Computed values

[LDA on r2SCAN+rVV10 geometries] isolated slab with 8 metal-atom layers built from bulk ferroelectric Pca21 Hf0.5Zr0.5O2 in the (101) orientation, polar axis along c, alternating Hf/Zr layers, 1 extra O per 37 Å² on each face, bound as peroxide (remark: not checked against measurements; includes the effect of the field from its faces' net charge; it may have no barrier to the lower form; only metastable): surface excess energy per unit area relative to the parent crystal and gaseous O2 at 0 K, averaged over both sides = 1.702 J/m², ΔE vs. bulk m-phase (P21/c) and free O2 at 0 K = 531.9 meV per cation
[HSE06 on r2SCAN+rVV10 geometries] a free-standing (101) film of 6 cation layers cut from polar orthorhombic (Pmn21) HfO2, indexed on a 3.4 × 5.1 × 3.8 Å cell, with 1 H2O taken up on each face per 26 Å² cell, faces named by its polarization as cut (remark: not checked against measurements; the film left that phase as it relaxed, and what it became depends on the search): surface excess energy per unit area relative to the parent crystal and gaseous H2O at 0 K, averaged over both sides = 0.265 J/m², ΔE vs. bulk m-phase (P21/c) and free H2O at 0 K = 207.7 meV per cation
[PBEsol on r2SCAN+rVV10 geometries] isolated slab with 8 metal-atom layers built from bulk ferroelectric Pca21 ZrO2 in the (011) orientation, polar axis along c, 1 O replaced by NH on each surface per 38 Å² cell (remark: not checked against measurements; includes the effect of the field from its faces' net charge; it may have no barrier to the lower form; only metastable): surface excess energy per unit area, averaged over the top and bottom surfaces and referenced to the crystal and free NH3 and H2O at 0 K = 1.997 J/m², relative energy (references: monoclinic P21/c bulk, free NH3 and free H2O, 0 K) = 641.7 meV per cation